At the r2SCAN on HSE06 geometries level, the Ca_Y-Si_Y associate in cubic Y2O3 (charge -1, spin 1/2, on the Y site with 6 O at a mean 2.28 Å and the Y site with 6 O at a mean 2.28 Å, about C1 symmetry, nucleus: Ca with 6 O at 2.27 to 2.71 Å, part of the defect, 6.62 Å from the atom with the most spin) (remark: this charge is never the stable one; the isotropic part lacks core polarization) shows an isotropic ⁴³Ca hyperfine coupling a of -0.50 MHz and an axial ⁴³Ca hyperfine coupling b (A∥ = a + 2b) of -0.02 MHz.

At the hybrid DFT (HSE06) level, the Ca_Al-Si_Al associate in w-AlN (charge +1, spin 1/2, about C1 symmetry, nucleus: Ca with 5 N at 2.17 to 2.88 Å, part of the defect, 2.22 Å from the atom with the most spin) (remark: the isotropic part lacks core polarization) shows an isotropic ⁴³Ca hyperfine coupling a of -17.6 MHz and an axial ⁴³Ca hyperfine coupling b (A∥ = a + 2b) of -8.14 MHz.

According to hybrid DFT (HSE06), Ca on Ga's site next to Mn on Ga's site in wurtzite GaN (P63mc) (charge +1, spin 1, about Cs symmetry, nucleus: Ca with 4 N at 2.21 to 2.29 Å, part of the defect, 3.18 Å from the atom with the most spin) (remark: the isotropic part lacks core polarization) has an isotropic ⁴³Ca hyperfine coupling a of -1.68 MHz and an axial ⁴³Ca hyperfine coupling b (A∥ = a + 2b) of -0.15 MHz.

According to r2SCAN on HSE06 geometries, the Ca_Ga-Li_Ga associate in β-Ga2O3 (C2/m) (charge 0, spin 1/2, on the Ga site with 4 O at a mean 1.84 Å and the Ga site with 6 O at a mean 2.00 Å, about C1 symmetry, nucleus: Ca with 6 O at 2.15 to 2.44 Å, part of the defect, 2.43 Å from the atom with the most spin) (remark: the isotropic part lacks core polarization) has an isotropic ⁴³Ca hyperfine coupling a of 1.19 MHz and an axial ⁴³Ca hyperfine coupling b (A∥ = a + 2b) of -0.23 MHz.

According to PBEsol on HSE06 geometries, Ca on Hf's site next to Nb on Hf's site in monoclinic HfO2 (P21/c) (charge -2, spin 1/2, about C1 symmetry, nucleus: Ca with 7 O at 2.21 to 2.41 Å, part of the defect, 3.26 Å from the atom with the most spin) (remark: the isotropic part lacks core polarization) has an isotropic ⁴³Ca hyperfine coupling a of -0.34 MHz and an axial ⁴³Ca hyperfine coupling b (A∥ = a + 2b) of -0.14 MHz.

At the PBEsol on HSE06 geometries level, the Ca_Al defect in α-Al2O3 (R-3c) (charge 0, spin 1/2, about C1 symmetry, nucleus: Ca with 6 O at 2.08 to 2.31 Å, part of the defect, 2.15 Å from the atom with the most spin) (remark: the isotropic part lacks core polarization) shows an isotropic ⁴³Ca hyperfine coupling a of -4.57 MHz and an axial ⁴³Ca hyperfine coupling b (A∥ = a + 2b) of -4.44 MHz.